DFT results

ReTe2 (P-1), 2D form, layer count 2 by rVV10 → electron effective mass m* 0.87 mₑ